Computed values

NbCrMo₂N₄ in P3̄m1, trigonal
functional: HSE06
remark: without LO-TO splitting
highest optical phonon frequency at Γ: 640 cm⁻¹

ZrYSbO₆ in P312, trigonal
functional: v2-sregTM
calculated energy band gap: 3.57 eV

Sb2Se2Te in R-3m, +2% uniaxial strain along [11-20]
functional: r2SCAN+D3(BJ)
calculated direct band gap: 0.513 eV

C18H12N2O2 in C2, at 6 GPa
functional: non-SCC DFTB+LJ (tight binding)
calculated direct band gap: 3.332 eV

B1 InN, under biaxial strain of -0.8% in the (001) plane
functional: PBEsol
remark: doubtful: the gap is so narrow that the bands may be crossed or inverted
calculated energy band gap: 0.03 eV
measured: unstrained InN (phase not stated): band gap = 0.7 eV (typical value)

Ni₂CoRu in Imm2, orthorhombic
functional: OFR2
calculated energy band gap: 0.00 eV

SnSi₂ in I4/mmm, tetragonal
functional: GFN1-xTB (tight binding)
energy per atom referenced to the Pm structure: 90.41 meV atom⁻¹

CdPtVLi in F4̄3m, cubic
functional: optB88-vdW
remark: without LO-TO splitting
highest optical phonon frequency at Γ: 369 cm⁻¹

Pb₃Sc₆Cd₂Mg in C2/m, monoclinic
functional: r2SCAN+SOC
density of electronic states g(E) within roughly 0.4 eV on either side of the Fermi level: 0.918 states/eV per atom

SrSe₂ in C2/c, monoclinic, with the lattice vectors of CaSe₂
functional: PBEsol
bulk elastic modulus: 68 GPa

HgZn₄SeTe₄ in P1, triclinic, under biaxial strain of +0.8% in the (001) plane
functional: HSE06
calculated energy band gap: 1.52 eV

Mg₃S₂Se in Imm2, orthorhombic
functional: HSE06
energy per atom referenced to the Cc atomic arrangement: 0.225 meV atom⁻¹

Al₃GaP₃As in R3m, rhombohedral, with the lattice vectors of GaAl₃P₃Sb
functional: TASK
remark: doubtful
average electron effective mass: 0.35 m0

W₄Nb₂TaNi in C2/m, monoclinic
functional: PET-OMat-S (machine-learned potential)
average volume per atom: 16.4 A^3/atom

ZrYNO₂ in I2₁2₁2₁, orthorhombic, 12 GPa
functional: HSE06
calculated energy band gap: 3.54 eV

Cs₂GeCl₅Br in I4mm, tetragonal
functional: PBEsol
elastic constant C33: 16.97 GPa
elastic constant C44: 7.72 GPa
isotropic Poisson ratio (VRH): 0.269
v_L (polycrystal): 2.359 km/s
speed of sound (shear waves, polycrystal): 1.327 km/s
Debye temperature from elastic constants: 141.2 K

NiMnAu₄Ge₂S₈ in Amm2, orthorhombic
functional: PET-OMat-S (machine-learned potential)
ΔH_f: -0.15 eV per atom

Al₃GaInY₂N₇ in Cm, monoclinic
functional: GW (G₀W₀@r2SCAN)
calculated energy band gap: 2.78 eV

SnPb₅S₅Se in Pm, monoclinic, uniaxial strain ε = -1% along [100]
functional: r²SCAN
E_strained − E_unstrained: 0.336 meV atom⁻¹
axial stress under uniaxial loading (tensile positive): -0.415 GPa

Sn₄CuAu₂Ni in C2/m, monoclinic
functional: HSE06
ΔH_f: -0.17 eV per atom

Bi₃NiCo₂La₉ in P3̄m1, trigonal, uniaxial strain ε = +2.4% along [11̄00]
functional: PBEsol
average volume per atom: 29.5 A^3/atom

PdTe in F4̄3m, cubic
functional: PBEsol
calculated energy band gap: 0.00 eV
measured: PdTe (NiAs type, P63/mmc): band gap = 0 eV (a metal, no gap)

FeCoNi6 in Cmcm, -0.5% biaxial strain in the (010) plane
functional: r²SCAN
density of electronic states g(E) within roughly 0.4 eV on either side of the Fermi level: 0.853 states/eV per atom
degree of spin polarisation around E_F: -69.24 %
maximum atom-resolved spin moment: 3.185 μB
E_strained − E_unstrained: 0.461 meV atom⁻¹
mean in-plane normal stress in the tension-positive convention: -1.469 GPa

rock-salt GaTe in Fm-3m, at 2 GPa
functional: optB88-vdW
density of electronic states g(E) within roughly 0.2 eV on either side of the Fermi level: 0.414 states/eV per atom
average v_F: 11.02 10⁵ m/s

AuInS2 in P42/m, +1% biaxial strain in the (001) plane, other dimensions held
functional: PBEsol
remark: doubtful: it relaxed to a cell whose proportions differ from the given one's by over 8%
m_h* (harmonic average over directions): 1.029 m0
E_strained − E_unstrained: 0.091 meV atom⁻¹
mean in-plane normal stress in the tension-positive convention: 0.103 GPa

HgMg₂Se₂Te in Cm, monoclinic
functional: PET-OMat-S (machine-learned potential)
bulk elastic modulus: 40 GPa

Fe₃Ni₄Co in I4/mmm, tetragonal
functional: rev-vdW-DF2
remark: doubtful: it includes the strain energy of another functional's geometry
ΔH_f: -0.05 eV per atom

MnMgSe₂ in P4̄m2, tetragonal
functional: SevenNet-l3i5 (machine-learned potential)
average volume per atom: 26.6 A^3/atom

Mn2Hg2SeTe3 in Cm
functional: r²SCAN
mean bond length between the Mn site and its 4 nearest neighbours: 2.719 Å

AgTaO3 in C2/m
functional: rev-vdW-DF2
calculated direct band gap: 1.979 eV

Li3CuCl6 in R3
functional: PBEsol
ΔH_f: -1.23 eV per atom

NiCoHf₂Si₂Ge₂ in Pm, monoclinic, Pm atomic arrangement with 50% mixed pairs
functional: PET-OMat-S (machine-learned potential)
average volume per atom: 14.9 A^3/atom